* Sr2Nb2O7(010)/PtP2(100) interface, fit 2: r2SCAN+rVV10 with HSE06 band edges VBO (Sr2Nb2O7 relative to PtP2) -2.71 eV, CBO (Sr2Nb2O7 relative to PtP2) -0.412 eV
* Sr3V2O8(0001)/CaS(100) interface: r2SCAN+rVV10 with HSE06 band edges VBO (Sr3V2O8 relative to CaS) -1.91 eV, CBO (Sr3V2O8 relative to CaS) -0.0739 eV
* Ama2 Sr2SnS4(010) on Pn-3m Cu2O(110), fit 2: r2SCAN+rVV10 with HSE06 band edges VBO (Sr2SnS4 relative to Cu2O) -0.766 eV, CBO (Sr2SnS4 relative to Cu2O) 0.868 eV
* K2PtS2(013)/Si(110) interface, fit 3: r2SCAN+rVV10 with HSE06 band edges VBO (K2PtS2 relative to Si) -1.14 eV, CBO (K2PtS2 relative to Si) 0.146 eV
* hexagonal CdS(10-10)/Ag2GeS3(110) interface, fit 3: r2SCAN+rVV10 with HSE06 band edges VBO (CdS relative to Ag2GeS3) -0.569 eV, CBO (CdS relative to Ag2GeS3) 0.00156 eV
* BaTe(100)/BaSe3(100) interface, fit 2: r2SCAN+rVV10 with HSE06 band edges VBO (BaTe relative to BaSe3) 0.344 eV, CBO (BaTe relative to BaSe3) 0.530 eV
* Pm-3m Ca3SnO(100) on Cmcm SnSe(010): r2SCAN+rVV10 with HSE06 band edges VBO (Ca3SnO relative to SnSe) 1.35 eV, CBO (Ca3SnO relative to SnSe) 1.10 eV
* MgSe2(100)/hexagonal CdSe(10-10) interface: r2SCAN+rVV10 with HSE06 band edges VBO (MgSe2 relative to CdSe) 0.156 eV, CBO (MgSe2 relative to CdSe) 1.36 eV